Simulation summary

Compound & Space group & Theory & Result \\
\hline
Y$_7$Ag$_3$ & P6$_3$mc & r²SCAN & mass per unit volume 5.45 g/cm³; E$_{compound}$ − E$_{competing}$ phases 44 meV per atom; cohesive energy of the solid 3.91 eV/atom; density of states at the Fermi level 0.86 per eV per atom \\
Sr$_3$Co$_2$O$_6$ & C2/c & r²SCAN+U & mass per unit volume 5.69 g/cm³; E$_{compound}$ − E$_{competing}$ phases -8 meV per atom \\